Calculated properties

the reaction SiH3Cl* → SiH2Cl* + H* on Si-terminated tetragonal WSi2(112) precovered with 12.9 O per nm², 1.24 nm² cell
functional: RPBE//rev-vdW-DF2
remark: not checked against measurements; the surface itself rearranges; it may split as it lands; may include a further rebuilding of the surface
reaction energy (each species adsorbed separately): 0.04 eV

Ta(110) + 0.8 Cl nm⁻² (terrace), etch step *TaCl + *Cl → TaCl2(g) (the Ta is an adatom, and takes Cl from the terrace), 1.23 nm² supercell
functional: r²SCAN+rVV10
remark: not checked against measurements; the open-shell product is less sure
reaction energy (to the separated products): 6.05 eV

α-cristobalite SiO2(101) with 4.9 single silanols per nm², reaction O-ZnMe* + O3 → O-Zn(OOOMe)* (oxidant's insertion; following O-H* + ZnMe2 → O-ZnMe* + CH4; the grafted Zn is bonded to one O of the surface), 1.63 nm² cell
functional: HSE06-D3(BJ)//r²SCAN+rVV10
remark: not checked against measurements
reaction energy (from the separated reactants to the product): -2.67 eV

the reaction Co(CH2CHCH2)(CO)3* + H* → Co(CO)3* + CH3CHCH2* on Co/Si-terminated CoSi2(110)
functional: optB88-vdW//rev-vdW-DF2
remark: this method puts whole depositions too far uphill; an adsorbed state has a lower form, perhaps behind a barrier
reaction energy (each species adsorbed separately): -2.96 eV

the reaction SiH2Cl2* → SiHCl2* + H* on Ru/Si-terminated CsCl-type RuSi(110) precovered with 7.2 Cl per nm², 0.97 nm² cell
functional: rev-vdW-DF2
remark: not checked against measurements; the layer rearranges into a higher form than its reference, and a lower one may exist; an adsorbed state may be short-lived
reaction energy (each species adsorbed separately): 0.02 eV

amorphous SiOₓ with x = 1.5 (modelled as Si44O66), reaction Si-O + NH3 → Si-NH2 + H-O of one molecule with one Si-O bond, at one 1.62 Å bond picked as typical, with the attacked Si bonded to 3 O and 1 Si, and the leaving O to 2 Si at an angle of 150° to the bond
functional: r²SCAN on r²SCAN+rVV10 geometries
remark: the same calculation in r2SCAN+rVV10 missed its lab check on reaction energies; the glass is a bond-switching model; other bonds change too
reaction energy (from the free gas and the empty glass, negative if favourable): 1.39 eV

the reaction CH3N* → CH2N* + H* on Ni/Si-terminated NiSi(010) (axes b < a < c)
functional: RPBE//rev-vdW-DF2
remark: not checked against measurements
reaction energy (each species adsorbed separately): 0.60 eV

α-AlF3(01-12) at its sixfold site, ligand transfer F* + SiCl(CH3)3 → Cl* + SiF(CH3)3, which hands Cl to a top Al atom (originally bonded to 6 F), 1.92 nm² cell
functional: HSE06-D3(BJ)//r²SCAN+rVV10
remark: not checked against measurements; the product has a lower form
reaction energy (from the separated reactants to the separated products): 0.77 eV
desorption energy of the gaseous product: 1.39 eV

the reaction Cu(P(CH3)3)(Cp)* → Cu(Cp)* + P(CH3)3* on Al/Cu-terminated η2-CuAl(001) (axes b < c < a)
functional: r²SCAN+rVV10//rev-vdW-DF2
remark: this method puts whole depositions too far uphill
reaction energy (each species adsorbed separately): -0.66 eV

reaction Mo((CH3)3CN)2(N(CH3)2)2* + H* → Mo((CH3)3CN)2(N(CH3)2)* + HN(CH3)2* on Si-terminated Mo3Si(110)
functional: RPBE//rev-vdW-DF2
remark: this method puts whole depositions too far uphill
reaction energy (each species adsorbed separately): -1.69 eV

reaction HCOOH* → CHOH* + O* on Mo(110) with 1.1 toluene per nm² preadsorbed, supercell area of 1.75 nm²
functional: r²SCAN+rVV10//rev-vdW-DF2
remark: not checked against measurements
reaction energy (each species adsorbed separately): -1.12 eV

clean AlN(000-1)-2×2 with Al adatoms, reaction HCl(g) → Cl* + H* (dissociative adsorption; Cl goes to the Al adatom and H to the N rest atom) at an adatom and the nearest rest atom (bare Al and bare N), 1.00 nm² cell
functional: ωB97M-V//r²SCAN+rVV10
remark: not checked against measurements
reaction energy (from the separated reactants to the product): -4.34 eV

amorphous InGaZnO4 surface with 6.9 OH groups per square nanometer, reaction O-H* + InCp → O-In* + CpH (first ligand exchange), cell area 1.16 nm²
functional: RPBE//r²SCAN+rVV10
remark: not checked against measurements; one patch of a glass that a learned potential made
reaction energy (from the separated reactants to the separated products): -0.22 eV
reaction energy (from the separated reactants to the adsorbed products, before desorption): 0.11 eV
desorption energy of the gaseous product: -0.33 eV

reaction Si2H6* → SiH3SiH2* + H* on Si-terminated IrSi(011) (axes b < a < c) precovered with 2.5 CH2CHCH2 per nm², supercell area of 1.57 nm²
functional: r²SCAN+rVV10//rev-vdW-DF2
remark: not checked against measurements; it may split as it lands
reaction energy (each species adsorbed separately): -2.32 eV

reaction Rh(EtCp)(chd)* + O* → Rh(cyclo[CH2CHCHCHCHCH])(EtCp)* + OH* on Rh(100), chd: 1,3-cyclohexadiene
functional: rev-vdW-DF2
remark: this method puts whole depositions too far uphill; an adsorbate's ring lies on the surface, and has nearly left its metal
reaction energy (each species adsorbed separately): -3.50 eV

β-Ga2O3(010) (clean surface), etch step *OH + *OH → *O + H2O(g) (H2O forming from OH and a neighbouring OH; once the site has reacted with 2 HF), cell area 1.37 nm²
functional: rev-vdW-DF2//r²SCAN+rVV10
remark: not checked against measurements; the initial surface may have a lower form; the surface is metastable, as it has a lower form
reaction energy (to the separated products): 2.60 eV

AlH(CH3)2Cl* → AlH(CH3)2* + Cl* on the Al-terminated Ni2Al3(10-11) surface
functional: RPBE//rev-vdW-DF2
remark: this method puts whole depositions too far uphill
reaction energy (each species adsorbed separately): -0.24 eV

GaN(0001) with three Cl for every four top Ga atoms, etch step *GaCl + *N + HF(g) + HF(g) → *GaCl-F + *N-H + HF(g), where F is shared with Ga and Ga (HF splitting its H-F bond over GaCl and N, with a second HF as the proton's relay), starting geometry around one N atom: N-Ga bonds of 1.93, 1.94, 1.95 and 1.98 Å, in a cell of 1.05 nm²
functional: ωB97M-V//r²SCAN+rVV10
remark: not checked against measurements; other bonds change too; the polar slab has an unscreened field; the product isn't quite the equation's
reaction energy (from the separated reactants to the separated products): 0.70 eV
reaction energy (from the separated reactants to the adsorbed products, before desorption): 0.64 eV

vitreous Si4O5N2, reaction Si-N + HCl → Si-Cl + H-N of one molecule with one Si-N bond, for one 1.84 Å bond chosen to give a low-energy product, with 3 O plus 1 N around the Si under attack and 3 Si around the leaving N, at 110° and 142° to the bond
functional: rev-vdW-DF2 on r²SCAN+rVV10 geometries
remark: the same calculation in r2SCAN+rVV10 missed its lab check on reaction energies; a learned potential made the glass
reaction energy (from the free gas and the empty glass, negative if favourable): -1.21 eV

Langmuir–Hinshelwood step H2* + F* → HF* + H* on the (211) surface of Ir precovered with 14.6 F per nm², supercell area of 1.09 nm²
functional: RPBE//rev-vdW-DF2
remark: not checked against measurements; the layer rearranges into a higher form than its reference, and a lower one may exist; an adsorbed state may be short-lived; the layer rearranges into a lower form than its reference; the layer has a lower arrangement that the search missed
reaction energy (each species adsorbed separately): -1.80 eV

reaction Ti(Cp)* + H* → Ti* + CpH* on Si/Ti-terminated C54-TiSi2(131) (axes a < b < c)
functional: rev-vdW-DF2
remark: this method puts whole depositions too far uphill
reaction energy (each species adsorbed separately): 1.49 eV

bare m-ZrO2(-111) surface, ligand transfer O* + PCl3 → O-PCl2* + Cl*, which hands Cl to a top Zr atom (originally bonded to 6 O), 1.33 nm² supercell
functional: RPBE//r²SCAN+rVV10
remark: not checked against measurements; other bonds change too
reaction energy (from the separated reactants to the product): -0.69 eV

organosilicate glass (SiCOH) with CH3/Si = 1/3 (Si30C10O55H30 model), reaction Si-O + CH3OH → Si-OCH3 + H-O of one molecule with one Si-O bond, lowest identified by screening such bonds
functional: PBE0-D3(BJ) on r²SCAN+rVV10 geometries
remark: the same calculation in r2SCAN+rVV10 missed its lab check on reaction energies; the glass is a bond-switching model
reaction energy (from the free gas and the empty glass, negative if favourable): -0.78 eV

H-terminated Ge(110) (one H per surface Ge atom), etch step (*Ge)GeF3 → *GeF + GeF2(g) (GeF2 leaving; once the site has reacted with 2 HF), cell area 1.36 nm²
functional: r²SCAN+rVV10
remark: this method missed its lab check on desorption; may include the relief of strain in an etched pit
reaction energy (to the separated products): 0.39 eV

the reaction Zr(CH3O)(MeCp)2(CH3)* + H* → Zr(CH3O)(MeCp)2* + CH4* on Si-terminated ZrSi2(021) (axes c < a < b)
functional: r²SCAN+rVV10//rev-vdW-DF2
remark: this method puts whole depositions too far uphill
reaction energy (each species adsorbed separately): -0.22 eV

β-Si3N4(0001) with respective NH2 and NH surface densities of 6.0 and 6.0 nm⁻², reaction N-SiH2(NHtBu)* + H → N-SiH(NHtBu)* + H2 (hydrogen abstraction by a radical; following N-H* + SiH2(NHtBu)2 → N-SiH2(NHtBu)* + tBuNH2; the grafted Si is bonded to one NH of the surface), cell area 1.50 nm²
functional: r²SCAN+rVV10
remark: not checked against measurements
reaction energy (from the separated reactants to the separated products): -0.64 eV
reaction energy (from the separated reactants to the separated products, at the best site found): -0.71 eV
reaction energy (from the separated reactants to the adsorbed products, before desorption): -0.69 eV
desorption energy of the gaseous product: 0.05 eV

borosilicate glass with an atomic ratio B:Si = 4:15 (modeled as Si30B8O72), reaction Si-O + NH3 → Si-NH2 + H-O of one molecule with one Si-O bond, representative scissile bond of 1.61 Å, attacked Si center 4-fold coordinated by O, departing O 2-fold by Si with a bond angle of 148°
functional: rev-vdW-DF2 on r²SCAN+rVV10 geometries
remark: the same calculation in r2SCAN+rVV10 missed its lab check on reaction energies; the glass is a bond-switching model
reaction energy (from the free gas and the empty glass, negative if favourable): 0.98 eV

vitreous Na2Si2O5, reaction Na-O + NH3 → Na-NH2 + H-O of one molecule with one Na-O bond, one representative site: d(Na–O) = 2.24 Å, attacked Na neighbors 5 O, leaving O neighbors 1 Si + 3 Na, ∠Na–O–X = 86°, 116°, 120° from this bond
functional: r²SCAN on r²SCAN+rVV10 geometries
remark: the same calculation in r2SCAN+rVV10 missed its lab check on reaction energies; a learned potential made the glass; other bonds change too; the search is unsure in glasses with a metal; the attacked bond doesn't fully break; includes a lasting rearrangement of the glass
reaction energy (from the free gas and the empty glass, negative if favourable): 1.50 eV

diamond(100)-(2×1):H, one H on each dimer atom, etch step (*C)2(*CH)CH + H(g) → (*C)2CH2 + *CH• (H• breaking the C-C dimer bond), 1.01 nm² supercell
functional: ωB97M-V//r²SCAN+rVV10
remark: not checked against measurements
reaction energy (from the separated reactants to the product): -0.60 eV

the reaction CH3OH* → CH3O* + H* on Ru(0001) precovered with 5.9 C2H5 per nm², 1.02 nm² cell
functional: rev-vdW-DF2
remark: not checked against measurements
reaction energy (each species adsorbed separately): -0.29 eV

amorphous ZrSiO4, reaction Si-O + H2 → Si-H + H-O of one molecule with one Si-O bond, at one 1.59 Å bond picked for a low transition state, with the attacked Si bonded to 4 O, and the leaving O to 1 Si and 1 Zr at an angle of 126° to the bond
functional: r²SCAN on r²SCAN+rVV10 geometries
remark: the same calculation in r2SCAN+rVV10 missed its lab check on reaction energies; a learned potential made the glass; other bonds change too; the search is unsure in glasses with a metal; the attacked bond doesn't fully break
reaction energy (from the free gas and the empty glass, negative if favourable): 1.22 eV

TaI2* dissociation to TaI* + I* over Al-precovered, Al-terminated Al3Ta(110) (17.2 adatoms/nm²), supercell area of 1.4 nm²
functional: optB88-vdW//rev-vdW-DF2
remark: this method puts whole depositions too far uphill; the surface itself rearranges; an adsorbed state may be short-lived; the products may have a lower form, or attract
reaction energy (each species adsorbed separately): 0.42 eV